Computed values

DFT (r2SCAN) predicts that a freestanding NW (wire axis ∥ [110], D = 1.27 nm) of TaC (Fm3̄m) (36 atoms per repeat, as Ta18C18) (remark: magnetic here, unlike the bulk, perhaps spuriously) has a mean change in bond length on relaxing from the ideal cut of -1.5 % and a largest distance between nuclei across the wire of 11.6 Å.
r2SCAN + one-dimensional multiphonon theory with HSE06 coupling gives a P–Ca defect pair (P_N–Ca_Ga) in hexagonal GaN (net spin 1 μB at charge +2 and 0 μB at charge +1, in a metastable form at charge +1) (remark: it has rearranged away from the named sites; one charge is never the lowest (negative U); other routes probably dominate; such values missed their lab check badly, and real capture can be far faster) a direct multiphonon capture cross-section at 300 K (electron capture at charge +2) of 1.2e-22 cm².
DFT-PBEsol predicts that HfO₂ in the antipolar Pbca structure, dual-substituted on the cation sublattice with 6.25% Al and 6.25% Ta (clamped to the polar phase's (001) plane at 0% biaxial strain, in its own lowest orientation, one quasi-random Hf28Al2Ta2O64 cell) (remark: not checked against measurements) has a calculated band gap (counting any defect levels) of 3.68 eV.
r2SCAN+rVV10 gives SiHCl₃* on rutile TiO₂(110) chlorinated with 2.6 on-top and 2.6 bridging Cl per nm² (coverage 0.87 per nm², intact) a shortest bond from adsorbate H to surface Ti of 2.32 Å, a largest change in Si-Cl bond length on adsorption of -0.020 Å and a largest change in Si-H bond length on adsorption of 0.013 Å.
r2SCAN on HSE06 geometries gives substitutional Pd on the Al site in corundum (Al₂O₃) (charge -1, spin 1, about C3 symmetry, nucleus: Al with 6 O at 1.81 to 1.99 Å, 3.56 Å from the atom with the most spin, mean of 3 alike) a quadrupole coupling eQVzz/h of ²⁷Al of -4.18 MHz and a net spin on the atom (in its Voronoi cell) of 0.002 electrons.
r2SCAN + harmonic transition-state theory predicts that an ordinary Si-Si bond in the interfacial region of SiO₂ on relaxed Si₀.₅Ge₀.₅(001) (0.7 Å into the Si0.5Ge0.5 from interface 2, total charge +1, reaction: Si-H-Si → Si-Si + H on a nearby anion) (remark: one path at one site in one model; the products have a lower arrangement; only H's modes are counted; no tunnelling; not checked against measurements) has a kinetic isotope effect on the reverse rate, hydrogen over deuterium (at 125 °C) of 4.4 and a kinetic isotope effect on the reverse rate, hydrogen over deuterium (at 400 °C) of 2.5.
r2SCAN on HSE06 geometries gives a Ta–F defect pair (Ta_Hf–F_O) in ordered Hf₀.₅Zr₀.₅O₂ (Pc) (polar orthorhombic phase, Hf and Zr in alternate (001) planes, charge -1, spin 1/2, on the O site with 2 Hf and 2 Zr at a mean 2.19 Å, about C1 symmetry, nucleus: O with 2 Zr at 2.04 to 2.21 Å and 1 Hf at 2.11 Å, 3.56 Å from the atom with the most spin) (remark: this charge is never the stable one) a quadrupole coupling eQVzz/h of ¹⁷O of 1.26 MHz and a net spin on the atom (in its Voronoi cell) of 0.036 electrons.
r2SCAN on r2SCAN+rVV10 geometries gives a surface O atom (bonded to H and 2 Zn; accepting an H bond from N; 0.4 Å above the adsorbate-free surface's top heavy atom) beside intact adsorbed HNMe2 on hydroxylated w-ZnO(0001) with a bridging OH coverage of 5.6 nm⁻² (coverage 0.92 per nm²) (remark: the slab has an unscreened polarization field; a bond of the surface opens) a Bader charge of O (ground state) of -1.27 e and a Bader charge of O (with the core hole, counting its charge) of -0.79 e.